hydroxylated wurtzite ZnO(0001), with 5.6 bridging OH per nm², surface O atom (bonded to H and 2 Zn; accepting an H bond from O; 0.3 Å above the adsorbate-free surface's top heavy atom) beside reacted HCl (split into Cl (on Zn) and H (on O)), coverage 0.92 per nm² by r2SCAN ΔSCF on r2SCAN+rVV10 geometries (remark: its lab check passed, but had no case like this; the slab has an unscreened polarization field; other products may be lower) → O 1s final-state shift vs. the substrate line 1.14 eV